With HISS, we obtain for a Si vacancy near the interface of SiO2 on relaxed Si0.5Ge0.5(001) (1.8 Å into the Si0.5Ge0.5 from interface 2, at a site bonded to 1 Ge + 1 O + 2 Si) (remark: one site in one model; not converged with the cell's size; the same calculation in HSE06 missed its lab check) an E(0/-1) − E$_V$, with E$_V$ of Si$_{0.5}$Ge$_{0.5}$ of 0.41 eV and an E(-1/-2) − E$_V$, with E$_V$ of Si$_{0.5}$Ge$_{0.5}$ of 1.03 eV.